* rhombohedral ZrBi2SrO6 [R3], at 2 GPa: r²SCAN cell volume per atom 15.4 Å³/atom
* Cd2OS [P3m1], at 2 GPa: GGA-PBEsol cell volume per atom 19.6 Å³/atom
* cubic niobium(II) oxide (NbO) [Pm-3m], uniaxial strain ∥ [111]: +1%, transverse dimensions constant: PET-OMat-S (machine-learned potential) (remark: without LO-TO splitting) highest Γ-point phonon frequency 483 cm⁻¹
* FrLiS [Cmcm]: rMS-RPBEl cell volume per atom 40.0 Å³/atom